Simulation summary

With r2SCAN, we obtain for the (110) surface of MgHgS2 in I-42d a surface energy per unit area of 0.45 J m-2.

Calculations on the (22-1) surface of Ba4Sb2Te in Cc with r2SCAN+rVV10 yield a surface energy per unit area of 0.62 J m-2.

Calculations on the (01-12) surface of La2Mn2Ni15 in R-3m with r2SCAN yield a surface energy per unit area of 1.84 J m-2.

Calculations on the (101̄1) surface plane of Ca₃Ir₂ intermetallic in R3̄ with r2SCAN yield a surface energy per unit area of 0.73 J m-2.

With r2SCAN, we obtain for the (112) surface plane of SrLaScHfO₆ in Pc a surface energy per unit area of 1.35 J m-2.

Calculations on the (201) surface plane of silver sulfide in P2₁2₁2₁ with r2SCAN yield a surface energy per unit area of 0.41 J m-2.

With r2SCAN, we obtain for the (112) surface plane of cadmium zinc fluoride CdZnF₄ in I4₁/a a surface energy per unit area of 0.57 J m-2.

With r2SCAN, we obtain for the (100) surface of ScTiCo2Si2 in P21/m a surface energy per unit area of 1.81 J m-2.

Calculations on the (001) surface plane of PtCuBe₂ intermetallic in P4/mmm with r2SCAN yield a surface energy per unit area of 1.81 J m-2.

With r2SCAN, we obtain for the (211) surface plane of zinc-blende GeSi (remark: may be polar) a surface energy per unit area of 1.40 J m-2.

With r2SCAN+rVV10, we obtain for the (101) surface plane of Mg₂In₁₂Sn₁₀PTe₂₃ in Imm2 a surface energy per unit area of 0.42 J m-2.

Calculations on the (0001) surface plane of YAgScGaO₅ in P31m with r2SCAN yield a surface energy per unit area of 1.30 J m-2.

With r2SCAN, we obtain for the (211) surface plane of Zn₄Be₃Si₃O₁₂ in P4̄3n a surface energy per unit area of 0.85 J m-2.

Calculations on the (100) surface plane of manganese titanium oxide Mn₆Ti₈O₂₅ in Pm3̄m with r2SCAN+rVV10 (remark: may be polar) yield a surface energy per unit area of 1.13 J m-2.

With r2SCAN, we obtain for the (101) surface of PtBe12 in I4/mmm a surface energy per unit area of 1.68 J m-2.

Calculations on the (201) surface plane of Th₃NiPt₂ intermetallic in Cmcm (nonmagnetic calculation) with r2SCAN yield a surface energy per unit area of 1.28 J m-2.

With r2SCAN+rVV10, we obtain for the (011̄8) surface plane of Ca₂Cd₂As₂Se in R3̄m a surface energy per unit area of 0.73 J m-2.

Calculations on the (101) surface plane of Ca₃Cu₂Al₂O₅S₂ in I4/mmm with r2SCAN yield a surface energy per unit area of 1.16 J m-2.

With r2SCAN, we obtain for the (0001) surface plane of hafnium tungsten nitride HfW₇N₁₂ in P3̄1m a surface energy per unit area of 2.13 J m-2.

With r2SCAN, we obtain for the (100) surface of Mg2GeO4 in Fd-3m a surface energy per unit area of 1.66 J m-2.

With PBEsol, we obtain for the (100) surface plane of scandium tantalum rhenium nitride Sc₆Ta₅Re₃N₁₆ in Amm2 a surface energy per unit area of 2.53 J m-2.

With r2SCAN, we obtain for the (0001) surface plane of SrHfTeO₆ in P312 a surface energy per unit area of 0.82 J m-2.

With r2SCAN, we obtain for the (211) surface of Lu2P3N7 in P-421m (remark: may be polar) a surface energy per unit area of 2.14 J m-2.

Calculations on the (310) surface of β-Ta in P42/mnm with r2SCAN yield a surface energy per unit area of 2.79 J m-2. In experiments on Ta (Im-3m), the mean surface energy is 2.5 J/m² (solid-vapor, at the melting point).

Calculations on the (201) surface plane of zinc scandium telluride Zn₂ScTe₄ in C2/m with r2SCAN+rVV10 yield a surface energy per unit area of 0.29 J m-2.

Calculations on the (114) surface of Li2MgSe2 in P42/nmc with r2SCAN+rVV10 yield a surface energy per unit area of 0.54 J m-2.

With r2SCAN, we obtain for the (12-32) surface of YPt7O15F in R3 a surface energy per unit area of 1.44 J m-2.

Calculations on the (301) surface plane of Zn₃AsTe₂ in Imm2 with r2SCAN+rVV10 yield a surface energy per unit area of 0.36 J m-2.

Calculations on the (111) surface of PaNi in Cmcm (no spin) with r2SCAN yield a surface energy per unit area of 1.67 J m-2.

With r2SCAN, we obtain for the (101) surface plane of Zr₅AgIn₂ intermetallic in I4/mcm a surface energy per unit area of 1.54 J m-2.

Calculations on the (310) surface plane of magnesium cadmium beryllium sulfide Mg₂Cd₅Be₃S₁₀ in I4̄ with r2SCAN yield a surface energy per unit area of 0.54 J m-2.

With r2SCAN, we obtain for the (110) surface plane of silicon disulfide in Pn3̄m a surface energy per unit area of 0.03 J m-2.